Computed values

With HSE06, we obtain for Ruᵢ in galena (PbS) (Fm3̄m) a shortest Ru–S bond length, q = +3 of 2.38 Å, a shortest Ru–S bond length, q = +2 of 2.43 Å and a shortest Ru–S bond length, q = 0 of 2.38 Å.